Simulation summary

Within r²SCAN+rVV10 shifted to the HSE06 gap, C8H16N2O12Se2V2 in P-1 is found to have a refractive index in the long-wavelength limit of 1.71, an optical permittivity ε_opt of 2.94, a refractive index at a wavelength of 589 nm of 1.74, a birefringence Δn at long wavelengths of 0.145, an optical birefringence at 589 nm of 0.162 and an Abbe number (νd) of 35.
Within r²SCAN+rVV10 shifted to the HSE06 gap, NaTlMgCl6 in P-31c is found to have a refractive index in the long-wavelength limit of 1.82, an optical permittivity ε_opt of 3.33, a refractive index at a wavelength of 589 nm of 1.88, a birefringence Δn at long wavelengths of 0.041, an optical birefringence at 589 nm of 0.049 and an Abbe number (νd) of 21.
Within r²SCAN+U shifted to the HSE06 gap, Na₂MnPO₄F in #14 is found to have a refractive index in the long-wavelength limit of 1.57, an optical permittivity ε_opt of 2.46, a refractive index at a wavelength of 589 nm of 1.58, a birefringence Δn at long wavelengths of 0.001, an optical birefringence at 589 nm of 0.001 and an Abbe number (νd) of 67.
K3YPu2Te6 in C2/m was studied in r²SCAN+rVV10 shifted to the HSE06 gap, where its refractive index in the long-wavelength limit equals 2.39, its optical permittivity ε_opt equals 5.71, its refractive index at a wavelength of 589 nm equals 2.65, its birefringence Δn at long wavelengths equals 0.218, its optical birefringence at 589 nm equals 0.433 and its lowest photon energy with direct absorption coefficient α_dir ≥ 1 μm⁻¹ equals 2.23 eV.
Mn₂S₃O₁₂ in #14 was studied in r²SCAN+U shifted to the HSE06 gap, where its refractive index in the long-wavelength limit equals 1.85, its optical permittivity ε_opt equals 3.41, its refractive index at a wavelength of 589 nm equals 1.94, its birefringence Δn at long wavelengths equals 0.129, its optical birefringence at 589 nm equals 0.168 and its Abbe number (νd) equals 8.2.
AuCuCs₂Cl₆ in #139 was studied in r²SCAN+rVV10 shifted to the HSE06 gap, where its refractive index in the long-wavelength limit equals 3.24, its optical permittivity ε_opt equals 10.5, its birefringence Δn at long wavelengths equals 1.799, its optical birefringence at 589 nm equals 1.069, its lowest photon energy with direct absorption coefficient α_dir ≥ 1 μm⁻¹ equals 0.88 eV and its calculated onset–gap separation (E_onset − E_gap) equals 0.04 eV.
BaLaCuO₅B in #100 was studied in r²SCAN shifted to the HSE06 gap, where its refractive index in the long-wavelength limit equals 2.04, its optical permittivity ε_opt equals 4.15, its refractive index at a wavelength of 589 nm equals 2.13, its birefringence Δn at long wavelengths equals 0.254, its optical birefringence at 589 nm equals 0.353 and its Abbe number (νd) equals 13.
GaAuSe₂ in #84 was studied in r²SCAN+rVV10 shifted to the HSE06 gap, where its refractive index in the long-wavelength limit equals 2.42, its optical permittivity ε_opt equals 5.86, its refractive index at a wavelength of 589 nm equals 2.57, its birefringence Δn at long wavelengths equals 0.046, its optical birefringence at 589 nm equals 0.067 and its Abbe number (νd) equals 13.